First-principles data

crystal  space group  theory  result
orthorhombic SnZnNbTi  Pmmm  r2SCAN  average volume per atom 17.3 A^3/atom
orthorhombic Zn6Sc5Ca  Immm  r2SCAN  free-carrier plasma frequency 3.65 eV; r.m.s. Fermi speed 3.92 ×10⁵ m/s; λ × ρ_0 15.4 ×10⁻¹⁶ Ω m²; ħω_p,min 2.73 eV; largest intraband plasma frequency 4.03 eV; resistivity × MFP along the best axis 12.8 ×10⁻¹⁶ Ω m²
orthorhombic FeEuCsO3  Cmcm  r2SCAN+U  heat of formation -2.15 eV atom⁻¹
cubic In2Y6N  Fm-3m  r2SCAN  total magnetic moment per atom 0.07 Bohr magnetons per atom
tetragonal Mg30CaSrO32  P4/mmm  r2SCAN  average partial charge on strontium by Bader partitioning 1.46 e; average partial charge on calcium by Bader partitioning 1.47 e; average partial charge on magnesium by Bader partitioning 1.74 e; average partial charge on oxygen by Bader partitioning -1.73 e
La3Mg3IrAu2  P-62m  r2SCAN  La 5d contribution to N(E_F) in states per eV per La atom 1.28; La 4f contribution to N(E_F) in states per eV per La atom 0.15; Ir 5d contribution to N(E_F) in states per eV per Ir atom 0.37; Au 5d contribution to N(E_F) in states per eV per Au atom 0.063
Ag2CuAsO4  P1  r2SCAN  average partial charge on silver by Bader partitioning 0.58 e; average partial charge on copper by Bader partitioning 0.83 e; average partial charge on arsenic by Bader partitioning 2.75 e; average partial charge on oxygen by Bader partitioning -1.19 e
tetragonal Ir4FeY2Ge3  P-4m2  r2SCAN  total magnetic moment per atom 0.00 Bohr magnetons per atom